Computed values

At the r2SCAN+rVV10 level, tetragonal ordered CdTe<sub>0.25</sub>Se<sub>0.75</sub> (I-42m, no. 121) shows a formation energy per atom of -0.67 eV/atom. At the r2SCAN meta-GGA level, the (110) surface of tetragonal Ca<sub>16</sub>Ge<sub>15</sub>N<sub>32</sub>Sn (I-4, no. 82) shows a specific surface energy of 1.46 J m-2. At the r2SCAN+D4 level, monoclinic Cd(C<sub>4</sub>H<sub>4</sub>N<sub>2</sub>)(SCN)<sub>2</sub> (P2<sub>1</sub>/m, no. 11) shows a magnetic moment of 0.00 Bohr magnetons per atom. At the r2SCAN meta-GGA level, hexagonal Zr-Bi compound ZrBi (P6<sub>3</sub>/mmc, no. 194) shows a compression modulus of 87 GPa.